First-principles data

Compound; Symmetry; Case; Theory; Remark; Result
IrSi₂Y₂; C2/m; substitutional rhodium on the iridium site, 1 in 6; LDA; -; DOS within ~0.4 eV of EF 0.614 states/eV per atom
MgSn₅Te₆(0 1 0) slab; C2/m; 13.2 Å film; rVV10; -; ionization potential 4.6 eV
Ca₂Ge₄Ir₃Pd; P4̄m2; neutral palladium on the calcium site, 30-atom cell; r²SCAN+SOC; -; DOS within ~0.4 eV of EF 0.423 states/eV per atom
CaCd₂O₄Sn; Pmm2; -; PBEsol; -; "directionally averaged hole effective mass (harmonic mean) 1.401 mₑ; highest Γ-point phonon frequency of the simulation cell 518.6 cm^-1"
AlIn₂N₈Sc₅; C222; substitutional oxygen on the nitrogen site (next to 1 Al, 1 In and 4 Sc), 1 in 16; TM; doubtful: it includes the strain energy of another functional's geometry; energy of substitution -2.4 eV
L12 Fe₃Ga; -; substitutional silicon on the iron site, 1 in 24; PBEsol; -; "DOS within ~0.4 eV of EF 0.671 states/eV per atom; degree of spin polarisation around EF -33.97 %; total magnetic moment per cell 50.14 μ_B; maximum spin magnetic moment on a single atom 2.385 μ_B"
CHfSZr; P6̄m2; neutral sulfur monovacancy (next to 6 Zr), 32-atom cell, from the pure elements; HSE06; doubtful: it includes the strain energy of another functional's geometry; E_form 4.4 eV
HHgOF; P212121; N substituting for O, 1 in 8; rVV10; -; energy of substitution 3.7 eV
GeLa₂Pd₄Sn₃; C222; substitutional zinc on the tin site (4-fold site), 1 in 9; PBEsol; -; energy of substitution 0.3 eV
Al₄AuCuSc₆; I4/mmm; -; HSE12s; -; K0 87 GPa
La₃Mn₂N₅(0 1 0) slab; Immm; 5.6 Å film; r2SCAN; not the ground state; net spin moment 0.5 μ_B/atom
I₂NbSeTe; C2/m; -; HSE06+D3; -; "cell length a 7.147 Å; b-axis length 12.22 Å; cell length c 7.991 Å; crystallographic density Dx 5.746 g/cm3; mean distance to the closest neighbouring atom 2.691 Å; β angle of the conventional unit cell 113.6 deg"
Nb₃Ti₃Zr; -; slab cut parallel to the (001) plane, about 15 Å thick (on the ordered crystal's own axes); r2SCAN; -; DOS within ~0.2 eV of EF 1.381 states/eV per atom
Cu₅Ge; R32; substitutional gallium on the germanium site, 1 in 4; PBEsol; -; DOS within ~0.4 eV of EF 0.283 states/eV per atom
LaLuO₃; C2/m; -; MACE-MPA-0 (machine-learned potential); doubtful: the cell and its end members may not have kept one structure; formation energy referenced to the P3̄m1 phases of Lu₂O₃ and La₂O₃ 54.38 meV atom⁻¹
BaSr2O3; Immm; (100) surface, 5.5 Å film; HSE06; -; "mean distance to the closest neighbouring atom 2.503 Å; film thickness (nucleus to nucleus) 3.752 Å; shortest interatomic distance d_min 2.451 Å"